Computed values

compound	case	theory	remark	¹⁷O NMR quadrupolar coupling parameter C_Q [MHz]
low-density amorphous InGaZnO4 (5.53 g/cm³)	O atom (bonded to 2 In and 2 Zn; 2.67 Å from the defect) at an O vacancy holding two H (charge 0; as two H on metals; the missing O was bonded to 4 In; nearest metals In at 2.1 Å, In at 2.3 Å, In at 2.3 Å, In at 2.5 Å and Zn at 3.5 Å)	LAK on r2SCAN geometries	such values missed their lab check; a learned potential made the glass; the structure isn't a minimum in HSE06	1.46